Formula, Space group, System, Functional, Remark, Result, lab value
Zr4Fe4Ge7, "I4/mmm, no. 139", "double counting: fixed, kelvin: 600", "PBEsol+DMFT at 600 K with a fixed double counting, paramagnetic", -, "energy gap from paramagnetic DMFT 0.0 eV; m*/m_DFT from DMFT 2.00; DMFT-calculated electronic heat capacity coefficient per f.u. 77.3 mJ/(mol K²); largest long-time local moment (z component, paramagnetic DMFT) 0.90 μB; largest instantaneous local magnetic moment along one axis from DMFT 1.93 μB", -
dysprosium oxide, "R-3c, no. 167", -, r2SCAN meta-GGA, -, ρ 8.55 g/cm³, Dy2O3 (hexagonal): density = 8.012 g/cm³
Au3Ru2O6, "C2/m, no. 12", -, r2SCAN meta-GGA, -, volume 13.3 A^3/atom, -
Ba2Ca2Sb2O, "I4/mmm, no. 139", -, r2SCAN meta-GGA, -, total magnetic moment per atom 0.00 μB/atom, -
CaFeO2, "P-42_1m, no. 113", -, PBEsol+DMFT at 600 K, -, fractional character of one magnetic ion type at the poorer band-gap edge from DMFT 83 %, -
NaLaRu4As4, Cmmm, -, r2SCAN meta-GGA, -, total magnetic moment per atom 0.00 μB/atom, -
NiGa, "P6/mmm, no. 191", -, r2SCAN meta-GGA, -, ρ 7.69 g/cm³; formation energy with respect to competing phases -2 meV/atom; cohesive energy 4.15 eV atom⁻¹; N(E_F) 0.37 per eV per atom, -
FeCuAl2, "P4/mmm, no. 123", -, r2SCAN meta-GGA, -, ρ 5.81 g/cm³; formation energy with respect to competing phases -4 meV/atom; cohesive energy 4.19 eV atom⁻¹; N(E_F) 0.27 per eV per atom, -
lanthanum disilicate, "C2/m, no. 12", -, r2SCAN meta-GGA, -, ρ 5.10 g/cm³; cohesive energy 6.63 eV atom⁻¹, "La2Si2O7 (type G (pseudo-orthorhombic, P21/n), P21/c): density = 4.71 g/cm³ (powder, X-ray density)"
Zr3Pt4Sb4, "Pc, no. 7", -, r2SCAN meta-GGA, -, volume 23.2 A^3/atom, -
Fe5Co2, R-3m, -, r2SCAN+DMFT at 600 K with a fixed double counting, -, "percentage of magnetic-ion-derived states at the poorer edge of the DMFT gap E_g, reported as 0 if E_g is zero or set by a wide band 0.00 %; mean persistent Fe moment (DMFT) 2.00 μB", -
LiCa2BiO, "P4/mmm, no. 123", (112) face, r2SCAN+rVV10, -, E_surf 0.92 J m-2, -
Li6BeV3O3H6F23, "R3, no. 146", start: r²SCAN, G0W0@r2SCAN, -, smallest direct energy gap from single-shot GW with r²SCAN orbitals and eigenvalues 8.85 eV; offset of the smallest direct gap above the band gap in G0W0 starting from r2SCAN 0.01 eV, -
K3MnGa2O6(OH)4, "P1, no. 1", -, HSE06 hybrid DFT, -, calculated band gap 2.01 eV, -
Mn2CrS3, Ibam, -, r2SCAN meta-GGA, -, volume 20.0 A^3/atom, -
Li2Zn3P2H2, P42/nmc, -, r2SCAN meta-GGA, -, enthalpy of formation -0.29 eV atom⁻¹, -
Mg3MnScN4, "P2/c, no. 13", -, r2SCAN meta-GGA, -, "maximum magnetic moment on an individual atom 2.83 μB; saturation magnetization 0.00 T; lowest energy among non-FM spin configurations, referenced to FM -291 meV per magnetic atom", -
ZnInHfN3, "Pca2_1, no. 29", -, r2SCAN meta-GGA, -, volume 14.8 A^3/atom, -
ZnGe2MoO8, "P2, no. 3", -, AFQMC on cohesion (against r2SCAN), -, AFQMC correction to the cohesive energy -0.01 eV atom⁻¹, -
Fe2Ni2Ir, "P4/nmm, no. 129", -, r2SCAN meta-GGA, -, enthalpy of formation -0.07 eV atom⁻¹, -
LiFe(SO4)F, P21/c, -, r2SCAN+U, -, ρ 3.12 g/cm³; formation energy with respect to competing phases 49 meV/atom, "LiFe(SO4)F (triclinic, P-1): density = 3.23 g/cm³"
manganese metasilicate clinopyroxene, -, -, a test of r2SCAN+U's magnetic order (no splitting calculated), not an altermagnet, mean AM spin splitting at the HSE06 level 0.000 eV, -
HfMnZn2, "P2_1/m, no. 11", compare: mixture, PBEsol against the same mixture relaxed again, -, E(compound) − E(competing-phase mixture) in PBEsol -33 meV/atom, -
BiCrGeO5, "P2_12_12_1, no. 19", -, r2SCAN+U+rVV10, -, enthalpy of formation -1.92 eV atom⁻¹, -
Cr5CoGa3, "P4/nmm, no. 129", -, "PBEsol+DMFT at 600 K with a fixed double counting, paramagnetic", -, energy gap from paramagnetic DMFT 0.0 eV; m*/m_DFT from DMFT 1.83; DMFT-calculated electronic heat capacity coefficient per f.u. 49.3 mJ/(mol K²); instantaneous on-site magnetic moment m_inst (DMFT) 2.37 μB; DMFT persistent local moment 1.03 μB, -
LiCo2MoN4, "I-42m, no. 121", -, r2SCAN meta-GGA, -, ρ 5.15 g/cm³; formation energy with respect to competing phases 148 meV/atom; cohesive energy 4.71 eV atom⁻¹; N(E_F) 0.35 per eV per atom, -
CsLiMgH4, "P-6, no. 174", -, r2SCAN meta-GGA, -, calculated band gap 4.05 eV, -
Cu2CrO5, "I4_1/a, no. 88", -, r2SCAN+U, -, ρ 4.71 g/cm³; formation energy with respect to competing phases 64 meV/atom, -
RuV2O7, "C2/c, no. 15", -, r2SCAN+rVV10, -, total magnetic moment per atom 0.00 μB/atom, -
GdV, "P2_1/c, no. 14", -, r2SCAN meta-GGA, the magnetic order is undecided, maximum magnetic moment on an individual atom 7.70 μB; saturation magnetization 1.69 T; magnitude of the spin polarization at the Fermi level 12 %, -
Mg3B2N4, "Pnna, no. 52", -, r2SCAN meta-GGA, -, volume 14.4 A^3/atom, -
CuRu2OI6, "C2/m, no. 12", -, r2SCAN+rVV10, -, maximum magnetic moment on an individual atom 0.62 μB; saturation magnetization 0.01 T; magnitude of the spin polarization at the Fermi level 5 %, -